{"formula": "ordered Si₀.₂₅Ge₀.₇₅S₂", "sg": "#121", "xc": "GLLB-SC", "electron effective mass [m₀]": 0.34}
{"formula": "SbAsO4", "sg": "I41md", "xc": "HSE06", "electron effective mass [m₀]": 0.60}
{"formula": "Sr₂AlAsO₆", "sg": "#225", "xc": "HLE16", "electron effective mass [m₀]": 0.29}
{"formula": "V₂WO₈", "sg": "#8", "xc": "r²SCAN", "electron effective mass [m₀]": 1.27}
{"formula": "MgScIrGe", "sg": "#216", "xc": "LDA", "electron effective mass [m₀]": 0.24}
{"formula": "YAgSe₂", "sg": "#12", "xc": "WC", "electron effective mass [m₀]": 0.19}
{"formula": "ordered Sc₀.₅In₀.₅N", "sg": "#166", "xc": "mTASK", "electron effective mass [m₀]": 0.72}
{"formula": "Ba₂ScTaO₆", "sg": "#123", "xc": "LAK", "electron effective mass [m₀]": 0.66}
{"formula": "SrGeS₂", "sg": "#6", "xc": "MS1", "electron effective mass [m₀]": 0.53}
{"formula": "CsRb₂TlCl₆", "sg": "#146", "xc": "HISS", "electron effective mass [m₀]": 1.02}
{"formula": "Li₂SiF₆", "sg": "#162", "xc": "r2SCAN+rVV10", "electron effective mass [m₀]": 0.69}
{"formula": "CdHg3Zn4Se8", "sg": "P3m1", "xc": "r²SCAN", "remark": "doubtful: the gap is so narrow that the bands may be inverted", "electron effective mass [m₀]": 0.04}
{"formula": "Mg₃NBi", "sg": "#221", "xc": "vdW-DF-cx", "electron effective mass [m₀]": 0.21}
{"formula": "Pb₄SnTe₅", "sg": "#139", "xc": "optB88-vdW", "electron effective mass [m₀]": 0.13}
{"formula": "SrMg₂Sb₂O₈", "sg": "#148", "xc": "r²SCAN", "electron effective mass [m₀]": 0.39}
{"formula": "Rb2AuF", "sg": "R-3m", "xc": "r²SCAN", "electron effective mass [m₀]": 0.46}
{"formula": "Mg₂BeP₂", "sg": "#156", "xc": "GLLB-SC", "electron effective mass [m₀]": 0.81}
{"formula": "NaHgBiF₆", "sg": "#143", "xc": "vdW-DF3-opt1", "electron effective mass [m₀]": 2.30}
{"formula": "Li₂YScSe₂S₂", "sg": "#10", "xc": "r²SCAN", "remark": "doubtful", "electron effective mass [m₀]": 0.54}
{"formula": "K2Li2SeTe", "sg": "P4mm", "xc": "r²SCAN", "electron effective mass [m₀]": 0.30}
{"formula": "Ba₂Sb₂S₅", "sg": "#14", "xc": "r²SCAN", "electron effective mass [m₀]": 0.59}
{"formula": "NaCu₂VSe₄", "sg": "#111", "xc": "mBEEF", "remark": "doubtful", "electron effective mass [m₀]": 3.21}
{"formula": "Li₂AgAsS₄", "sg": "#121", "xc": "LDA", "electron effective mass [m₀]": 0.44}
{"formula": "ordered Cs₂.₅Rb₀.₅Au₂I", "sg": "#12", "xc": "PBEsol", "electron effective mass [m₀]": 0.47}
{"formula": "KInCl₂", "sg": "#166", "xc": "PBEsol", "electron effective mass [m₀]": 0.63}
{"formula": "Pb3MgS3Se", "sg": "R3m", "xc": "PBEsol", "electron effective mass [m₀]": 0.25}
{"formula": "Pb₃GeO₆", "sg": "#148", "xc": "PBEsol", "electron effective mass [m₀]": 1.54}
{"formula": "ordered In₀.₄Ga₀.₆N", "sg": "#44", "xc": "HSE06", "electron effective mass [m₀]": 0.14}
{"formula": "CaB₂TiO₆", "sg": "#167", "xc": "r2SCAN+rVV10", "remark": "doubtful", "electron effective mass [m₀]": 4.16}
{"formula": "MgInAlS₄", "sg": "#82", "xc": "PBEsol", "electron effective mass [m₀]": 0.28}
{"formula": "SrAl₄S₇", "sg": "#15", "xc": "r²SCAN", "remark": "doubtful", "electron effective mass [m₀]": 0.86}
{"formula": "ZrSe₂Cl₂", "sg": "#2", "xc": "optB88-vdW", "remark": "doubtful", "electron effective mass [m₀]": 2.16}